Within DFT-PBEsol, NbNi4 [Imma] (remark: without LO-TO splitting) is found to have a top zone-centre optical mode of 319 cm-1.

Within DFT-PBEsol, TlHBr2 [I4/mcm] (remark: without LO-TO splitting) is found to have a top zone-centre optical mode of 938 cm-1.